Calculated properties

* (101)-oriented alpha-cristobalite SiO$_2$ with 4.9 Q3 Si-OH surface sites per nm², band of the antisymmetric C-H stretch of CH3 bonded to C (2 modes per cell) at the reacting site after the step O-H* + Hf(MeCp)2Me(OMe) → O-Hf(MeCp)Me(OMe)* + MeCpH, in-plane cell area of 1.6 nm²: rev-vdW-DF2 (remark: such values missed their lab check in r2SCAN+rVV10; the product may have lower forms) intensity-weighted band centre (harmonic) 3007 cm^-1
* m-ZrO$_2$ (P21/c) with 1.56% N and 1.56% Cl on the anion sublattice, no applied stress or strain, modeled with a Zr$_{32}$O$_{62}$NCl cell: r2SCAN+rVV10 effective coordination of Zr atoms 6.7, mean bond length around Zr 2.146 angstrom, effective coordination of O atoms 3.4, mean bond length around O 2.147 angstrom, effective coordination of N atoms 3.9, mean bond length around N 2.104 angstrom
* (0001) surface of ruthenium carrying 4.0 I per nm² on the terrace, etch step *RuI + *I → RuI2(g) (the Ru is an adatom, and takes I from the terrace), surface area of 1.01 nm² per cell: transition-state theory on rev-vdW-DF2//r2SCAN+rVV10 (remark: not checked against measurements; its electronic state is in doubt; the products lie above the transition state) log10 of the rate constant for crossing the barrier (in s⁻¹) at 25 °C 8.3, log10 of the rate constant for crossing the barrier (in s⁻¹) at 250 °C 10.1, log10 of the rate constant for crossing the barrier (in s⁻¹) at 600 °C 11.0
* HfSiO4 [I41/amd], P on Si's site next to P on Si's site, charge -1, spin 1/2, about C1 symmetry, nucleus: Si with 4 O at 1.61 to 1.63 Å, 5.48 Å from the atom with the most spin: DD-PBE0 on HSE06 geometries (remark: this charge is never the stable one; the isotropic part lacks core polarization) isotropic hyperfine constant a(²⁹Si) -2.16 MHz, anisotropic HF interaction constant b for ²⁹Si (defined by A∥ = a + 2b) -0.22 MHz
* a single Pt adatom at an A step (with a square microfacet) of Co(0001): transition-state theory on r2SCAN+rVV10 with RPBE's prefactor (remark: this method missed its lab check on barriers) rate constant k(25 °C) per path for hops along the step's lower edge 1400 s⁻¹, rate constant k(100 °C) per path for hops along the step's lower edge 98000 s⁻¹, rate constant k(250 °C) per path for hops along the step's lower edge 1.3e+07 s⁻¹, rate constant k(400 °C) per path for hops along the step's lower edge 1.9e+08 s⁻¹
* O-site C with added F close to the a-Al$_2$O$_3$/a-InGaZnO$_4$ interface, 1.2 Å from interface 1 on the amorphous InGaZnO$_4$ side: HISS (remark: one site in one model; includes a wider rearrangement of the stack; an unsure charge correction; its depth differs with its charge; not checked against measurements) passivation reaction energy at the midgap Fermi level of amorphous InGaZnO$_4$, chemical potential set by F$_2$ molecules (negative if exothermic) -2.82 eV, ΔE of the reaction defect + HF → passivated defect + 1/2 H$_2$ at E$_F$ = midgap of amorphous InGaZnO$_4$ (ΔE < 0 exothermic) 0.22 eV
* m-HfO$_2$, Si$_{\mathrm{Hf}}$–Si$_{\mathrm{Hf}}$ complex, μ$_{tot}$(q = 0) = 0 μB, μ$_{tot}$(q = -1) = 1 μB: HISS (remark: one charge is never the lowest (negative U); one vibration describes it poorly; other motions may carry the capture; the host also self-traps holes; from an extrapolated curve; such barriers missed their lab check, and real ones can be far lower) Marcus barrier height for hole trapping at the defect with charge -1 0.58 eV
* NH$_2$- and NH-terminated a-Si$_3$N$_4$ (rearranged structure), one impact of a neutral 25 eV H atom, normal incidence, impact parameters 1.12 Å to N (4.2 Å deep) and 0.41 Å to Si (5.2 Å deep), slab at 0 K, depth measured from the topmost host atom, positive inward: r2SCAN molecular dynamics (remark: one trajectory, not a mean; a learned potential made the glass) projectile KE after 33.6 fs 21.33 eV
* a-Ga-Zn-O (cation ratio Ga:Zn = 2:1), Zn atom (bonded to 5 O; to 6 O without the defect; 3.83 Å from the defect) at an O vacancy (charge 0; the missing O was bonded to 2 Ga and 2 Zn; nearest metals Zn at 2.1 Å, Ga at 2.2 Å, Ga at 2.2 Å, Zn at 2.3 Å and Ga at 3.5 Å): r²SCAN (remark: not checked against measurements; a learned potential made the glass; with the core hole its sign may differ) Zn 1s BE shift (initial state only) vs. mean Zn BE of the defect-free film 0.16 eV, initial-state Zn 1s core-level binding energy shift relative to the same atom in the defect-free structure 0.14 eV
* amorphous Ga-Zn oxide (Ga:Zn = 1:2), O atom (bonded to 2 Ga and 2 Zn; 2.69 Å from the defect) at an O vacancy (charge +2; the missing O was bonded to 1 Ga and 3 Zn; nearest metals Zn at 2.1 Å, Ga at 2.3 Å, Zn at 2.5 Å, Zn at 2.7 Å and Zn at 2.9 Å): LAK on r2SCAN geometries (remark: such values missed their lab check; a learned potential made the glass; includes a lasting rearrangement of the glass) C_Q(¹⁷O) 1.69 MHz
* one NH3 molecule on free-standing monolayer 1H-MoS2 with a vacancy of one Mo and all its six S neighbours: rev-vdW-DF2 on r2SCAN+rVV10 geometries (remark: r2SCAN+rVV10 missed its lab check on the few such cases measured; the empty opening is metastable; one such state, which may not be the lowest) energy of the chemisorbed state relative to the free gas molecule -1.39 eV
* gas-phase reaction Ru(cymene) + Si(OH)(NH2)3 → RuH(OSi(NH2)3)(cymene), second reactant: a molecular model of a silanol on nitride; surface modeled: silicon nitride; cymene: p-cymene: r2SCAN-D4//ωB97X-D3(BJ) (ωB97X-V for some structures) (remark: not checked against measurements; the new group bends back onto the metal, which a surface may not allow) molar reaction enthalpy Δ$_r$H at T = 298 K -266.7 kJ mol⁻¹
* a-In-Zn-O (cation ratio In:Zn = 1:2), O atom (neighbours Zn at 1.93 Å (which has 4 O), Zn at 1.97 Å (4 O), Zn at 1.97 Å (4 O), In at 2.20 Å (5 O); 2.74 Å from the defect) at an O vacancy (charge 0; the missing O was bonded to 2 In and 2 Zn; nearest metals Zn at 1.7 Å, In at 2.1 Å, In at 2.1 Å, Zn at 2.7 Å and Zn at 3.3 Å): HSE06 ΔSCF on r2SCAN geometries (remark: not checked against measurements; a learned potential made the glass; it may ionize in a larger cell) O 1s core-level shift (CLS) from the mean O binding energy in the pristine film 0.14 eV
* C [Fd-3m], Pd on C's site, charge 0, spin 1, about C3v symmetry, nucleus: C with 4 C at 1.54 to 1.56 Å, 2.95 Å from the atom with the most spin, mean of 3 alike: DD-PBE0 on HSE06 geometries ¹³C isotropic hyperfine parameter a$_{iso}$ 7.44 MHz, ¹³C anisotropic hyperfine parameter b (A∥ = a + 2b) -0.56 MHz, net unpaired spin inside the atomic Voronoi polyhedron 0.018 electrons
* the reaction CH2CHCH2* → CH2CHCH* + H* on Ni/Si-terminated NiSi(010) (axes b < a < c): rev-vdW-DF2 transition-state C–H bond length for the bond being broken 1.73 angstrom, magnitude of the TS imaginary frequency with the slab atoms held fixed 901 cm^-1, net Bader charge of the adsorbate at the transition state -1.95 e, zero-point vibrational energy correction to the forward reaction barrier -0.12 eV
* second transition structure in the aqueous cleavage of the Ti-O bond of Ti(OH)$_3$-OTi(OH)$_3$ (a cluster model of TiO$_2$) by HF$_2$⁻ in the presence of NH$_4$⁺, 3 further explicit waters, etchant at 1 mol/L, its parts already together, a path on which the metal first binds the new group; at this point: Ti-F forms: B3LYP-D4/C-PCM angle θ between the incipient bond and the bond to the leaving group (LG) 89 °
* organosilicate glass (SiCOH) with CH3/Si = 1/3 (Si$_{30}$C$_{10}$O$_{55}$H$_{30}$ model), reaction Si-CH3 + HBr → Si-Br + CH4 of one molecule with one Si-CH3 bond, at a typical Si–C linkage of 1.83 Å, target Si bonded to 3 O and 1 C, leaving C to 3 H and 1 Si, with Si–C–X angles of 110°, 110° and 112°: transition-state theory on r2SCAN+rVV10 (remark: not checked against measurements; the glass is a bond-switching model; no tunnelling or back reaction) log10 prefactor (s⁻¹, incl. ZPE term, 900 °C) 12.8
* vacant O site near the interface of orthorhombic-phase Hf$_{0.5}$Zr$_{0.5}$O$_2$(100) on amorphous Al$_2$O$_3$, 0.8 Å into the orthorhombic Hf0.5Zr0.5O2 from interface 1, total charge +1, reaction: H in the O vacancy → the vacancy + H on a nearby anion: r²SCAN (remark: one path at one site in one model; a higher saddle may be missing; not checked against measurements) E$_a$,fwd 3.90 eV
* transition state for diffusion of H into the Si/Ti-terminated C54-TiSi2(131) surface, axes a < b < c, the most weakly bound atom of an adsorbed layer of 9.5 H atoms/nm² (7 per cell), with the others left on the surface, between its most stable site up to 2.15 Å deep and that 2.15 to 4.3 Å deep: rev-vdW-DF2 maximum host displacement Δr$_{max}$ due to all H atoms in the cell 0.28 angstrom, host-lattice strain energy per cell due to all H atoms 0.91 eV
* reaction of SiH$_3$N(CH$_3$)$_2$ with CH$_3$SH to form SiH$_3$SCH$_3$ and HN(CH$_3$)$_2$ in the gas phase: transition-state theory with Eckart tunneling on CCSD(T)//ωB97X-D3(BJ) (remark: the same calculation in ωB97M-V missed its lab check on rates; part of the path wasn't followed, so the barrier may be higher) log10 of the high-pressure-limit rate constant (cm³ molecule⁻¹ s⁻¹) at 100 °C -24.0, log10 of the high-pressure-limit rate constant (cm³ molecule⁻¹ s⁻¹) at 200 °C -22.0, log10 of the high-pressure-limit rate constant (cm³ molecule⁻¹ s⁻¹) at 300 °C -20.7, log10 of the high-pressure-limit rate constant (cm³ molecule⁻¹ s⁻¹) at 400 °C -19.8
* O-site C with added H close to the a-Al$_2$O$_3$/a-In$_3$GaZn$_2$O$_8$ interface, 5.3 Å from interface 1 on the amorphous In$_3$GaZn$_2$O$_8$ side: HSE06 (remark: one site in one model; one charge is only metastable; the passivant doesn't stay bonded at the defect; includes a wider rearrangement of the stack; an unsure charge correction; its depth differs with its charge; this method missed its lab check) (+5/+4) charge transition level above the a-In$_3$GaZn$_2$O$_8$ VBM 6.99 eV
* a-In-Zn-O (cation ratio In:Zn = 5:1), O atom (bonded to 4 In; 3.37 Å from the defect) at an O vacancy holding two H (charge 0; as two H on metals; the missing O was bonded to 2 In and 1 Zn; nearest metals Zn at 2.0 Å, In at 2.2 Å, In at 2.5 Å, Zn at 2.7 Å and In at 3.5 Å): r²SCAN (remark: not checked against measurements; a learned potential made the glass; includes a lasting rearrangement of the glass; with the core hole its sign may differ) O 1s BE shift (initial state only) vs. mean O BE of the defect-free film -0.24 eV, initial-state O 1s core-level binding energy shift relative to the same atom in the defect-free structure -0.17 eV
* N adatom on fluorinated rutile GeO$_2$(110) carrying 5.6 nm⁻² terminal F and 5.6 nm⁻² bridging F, coverage of 0.93 × 10¹⁴ cm⁻²: RPBE-D3//r2SCAN+rVV10 (remark: not checked against measurements; depends on the slab's thickness; at best metastable, as a reacted form is lower in r2SCAN+rVV10) adsorption energy, defined as E(adsorbate/surface) − E(surface) − E(free adsorbate) -0.07 eV, adsorption energy with respect to 1/2 N$_2$(g) 4.99 eV
* Br/Si(100)-(2×1) (two Br per dimer, one on each atom), one impact of a neutral 50 eV Ar atom, perpendicular incidence, path 0.93 Å from Br lying 2.1 Å above the top and 0.70 Å from Si lying at the top itself, slab temperature 0 K, depths referenced to the highest host atom, positive downward: r2SCAN molecular dynamics (remark: one trajectory, not a mean) nearest-neighbor distance of the projectile at t = 0.8 fs 3.84 angstrom, nearest-neighbor distance of the projectile at t = 5 fs 3.21 angstrom, nearest-neighbor distance of the projectile at t = 9.2 fs 2.59 angstrom, nearest-neighbor distance of the projectile at t = 13.5 fs 2.01 angstrom, nearest-neighbor distance of the projectile at t = 18.2 fs 1.56 angstrom, nearest-neighbor distance of the projectile at t = 20.4 fs 1.50 angstrom